| crystal | symmetry | theory | result |
|---|---|---|---|
| C7H7N3O2S | P-1 | r²SCAN+rVV10 | elastic tensor component C44 7.5 GPa; elastic tensor component C55 4.5 GPa; elastic tensor component C66 11.5 GPa; elastic tensor component C14 3.5 GPa; elastic tensor component C15 -2.7 GPa; elastic tensor component C16 6.5 GPa |
| ScSrB12 | P4/mmm | r2SCAN meta-GGA | shortest B–B distance 1.62 angstrom; minimum Sc–B interatomic distance 3.00 angstrom; minimum Sr–B interatomic distance 3.03 angstrom |